Computed values

| Compound | Symmetry | Theory | Result |
|---|---|---|---|
| Ag1 F1 O3 S1 | P21, monoclinic | DFT-r2SCAN | elastic stiffness C11 65.5 GPa; elastic stiffness C12 41.1 GPa; elastic stiffness C13 22.4 GPa; elastic stiffness C22 61.6 GPa; elastic stiffness C23 23.2 GPa; elastic stiffness C33 27.6 GPa |
| B1 Ca1 Ga1 O4 | Ccc2, orthorhombic | DFT-r2SCAN | elastic stiffness C44 14.4 GPa; elastic stiffness C55 35.6 GPa; elastic stiffness C66 29.0 GPa |
| CdZnSe2 (cadmium zinc selenide) | I-42d, tetragonal | r2SCAN+rVV10 and r2SCAN | elastic stiffness C11 78.6 GPa; elastic stiffness C12 53.0 GPa; elastic stiffness C13 52.6 GPa; elastic stiffness C33 74.3 GPa; elastic stiffness C44 30.0 GPa; elastic stiffness C66 29.6 GPa |
| RbBe2F5 | C2 | DFT-r2SCAN | elastic stiffness C46 -5.2 GPa |
| As1 Ca1 Sb1 Sr1 Zn1 | Cmc21, orthorhombic | r2SCAN+rVV10 and r2SCAN | elastic stiffness C44 18.7 GPa; elastic stiffness C55 35.6 GPa; elastic stiffness C66 42.0 GPa |
| K1 S4 Si1 Y1 | P21, monoclinic | DFT-r2SCAN | elastic stiffness C46 -0.3 GPa |
| MgCdSeS | P3m1 | r2SCAN+rVV10 and r2SCAN | elastic stiffness C11 79.1 GPa; elastic stiffness C12 47.1 GPa; elastic stiffness C13 40.4 GPa; elastic stiffness C33 88.3 GPa; elastic stiffness C44 14.5 GPa; elastic stiffness C14 -1.0 GPa |
| Cu1 Ni1 O7 P2 | C2, monoclinic | r2SCAN+U and HSE06 | elastic stiffness C11 183 GPa; elastic stiffness C12 67.2 GPa; elastic stiffness C13 92.4 GPa; elastic stiffness C22 272 GPa; elastic stiffness C23 139 GPa; elastic stiffness C33 237 GPa |
| Cu1 In1 Se4 Si1 | I-4, tetragonal | r2SCAN+rVV10 and r2SCAN | elastic stiffness C11 62.9 GPa; elastic stiffness C12 23.3 GPa; elastic stiffness C13 37.8 GPa; elastic stiffness C33 59.1 GPa; elastic stiffness C44 32.7 GPa; elastic stiffness C66 21.9 GPa |
| CdZnTe2 (cadmium zinc telluride) | Cm, monoclinic | r2SCAN+rVV10 and r2SCAN | elastic stiffness C11 75.0 GPa; elastic stiffness C12 30.4 GPa; elastic stiffness C13 36.4 GPa; elastic stiffness C22 70.3 GPa; elastic stiffness C23 35.7 GPa; elastic stiffness C33 69.4 GPa |
| HgZnS2 (mercury zinc sulfide) | Pmn21, orthorhombic | DFT-r2SCAN | elastic stiffness C11 94.7 GPa; elastic stiffness C12 57.1 GPa; elastic stiffness C13 42.2 GPa; elastic stiffness C22 107 GPa; elastic stiffness C23 44.7 GPa; elastic stiffness C33 113 GPa |
| As2 Ca1 Ga2 O7 | R32, rhombohedral | DFT-r2SCAN | elastic stiffness C11 141 GPa; elastic stiffness C12 76.7 GPa; elastic stiffness C13 31.1 GPa; elastic stiffness C33 101 GPa; elastic stiffness C44 13.8 GPa; elastic stiffness C14 5.9 GPa |
| La3MgAlSe7 (lanthanum magnesium aluminum selenide) | P63, hexagonal | r2SCAN+rVV10 and r2SCAN | elastic stiffness C11 94.1 GPa; elastic stiffness C12 28.8 GPa; elastic stiffness C13 43.8 GPa; elastic stiffness C33 60.0 GPa; elastic stiffness C44 33.1 GPa |
| Zn3Ga2Se6 (zinc gallium selenide) | R3, rhombohedral | DFT-r2SCAN | elastic stiffness C11 77.9 GPa; elastic stiffness C12 30.8 GPa; elastic stiffness C13 23.1 GPa; elastic stiffness C33 109 GPa; elastic stiffness C44 23.8 GPa; elastic stiffness C14 0.1 GPa |
| Al5As3S3 | Pmm2 | DFT-r2SCAN | elastic stiffness C44 28.8 GPa; elastic stiffness C55 43.1 GPa; elastic stiffness C66 15.2 GPa |
| Ni1 S14 Si2 Y6 | P3, trigonal | r2SCAN and PBEsol+U | elastic stiffness C11 127 GPa; elastic stiffness C12 43.3 GPa; elastic stiffness C13 59.1 GPa; elastic stiffness C33 78.4 GPa; elastic stiffness C44 43.7 GPa; elastic stiffness C14 2.0 GPa |